Simulation summary

Fe2CoNi [P4/mmm] by EAM (force field) (remark: without LO-TO splitting) => maximum zone-center phonon frequency (no LO-TO splitting) 278 cm-1